rev-vdW-DF2//r2SCAN+rVV10 gives the reaction HfI4 → HfI3* + I* at a full inhibitor layer of (dimethylamino)trimethylsilane (bound by SiMe3(NMe2) → SiC5H14N* + ½ H2; 2.0 per nm²) on clean W(110) surface (cell footprint 1.48 nm²) (remark: not checked against measurements; the inhibitors move aside, over an unknown barrier) an adsorbed-product state energy with respect to the isolated reactants of -1.56 eV.
PBEsol ΔSCF on r2SCAN geometries predicts that a molybdenum-for-hafnium substitution in monoclinic HfO₂ in No. 14 (charge +2, atom: Hf with 7 O at 2.03 to 2.22 Å, 4.0 Å from the defect) (remark: such values missed their lab check, which had only other elements; the frozen core may make Hf's shifts 10 to 20% too large) has a Hf 4f core-level shift relative to the perfect crystal of 0.54 eV.
transition-state theory on PBEsol with r2SCAN+rVV10's prefactor gives a single N adatom on Al(111) (remark: the same calculation in r2SCAN+rVV10 missed its lab check on barriers) a single-path hopping rate in the most favorable direction at 25 °C of 9.4 s⁻¹, a single-path hopping rate in the most favorable direction at 100 °C of 2700 s⁻¹, a single-path hopping rate in the most favorable direction at 250 °C of 1.7e+06 s⁻¹ and a single-path hopping rate in the most favorable direction at 400 °C of 6.3e+07 s⁻¹.
ωB97M-V/SMD//B3LYP-D4 with no outer waters gives [Ag(CN)(H₂O)₂](aq) (distorted T-shaped, singlet, ligand bound by 1 C; ligand, in any protonation state: cyanide) an energy of the highest occupied molecular orbital of -9.754 eV, an ε_LUMO (orbital may be diffuse) of 0.700 eV, a solvation energy ΔE_solv in implicit solvent of -112.1 kJ mol⁻¹ and a dipole moment of 13.51 D.